Task: estimate the LDA on r2SCAN+rVV10 geometries result for an m-HfO2 (-111) slab in vacuum (P21/c, 6 cation layers) (with 2 H2O taken up on each face, doped with 1 Ti for Hf per 44 Å² cell, dopants in the second cation layer) (remark: not checked against measurements).
Answer: solution energy (taking up rutile TiO2 and giving off monoclinic HfO2) 0.313 eV per Ti

Q: What does r2SCAN on r2SCAN+rVV10 geometries give for an m-ZrO2 (111) slab in vacuum (P21/c, 6 cation layers) (clean surfaces, 1 substitutional Ti for Zr in a 49 Å² lateral cell, dopants at the film centre) (remark: not checked against measurements)?
A: The solution energy (taking up rutile TiO2 and giving off monoclinic ZrO2) is 0.357 eV per Ti and the magnitude of the change on doping in the vacuum-level step is 0.20 eV.